First-principles data

Task: estimate the HSE06 result for TcIn30TlO32 (P4mm).
Answer: computed energy band gap 1.37 eV

Task: estimate the HSE06 result for W3Mg2O8 (P63mc).
Answer: computed energy band gap 3.04 eV

Q: What does HSE06 with spin-orbit coupling give for TaCu2AgTe4 (P-42m)?
A: The computed energy band gap is 1.52 eV.

Q: What does HSE06 give for WO3 (Cc)?
A: The computed energy band gap is 4.23 eV.
Measurements on WO3 (monoclinic, P21/c) find a band gap of 2.8 eV.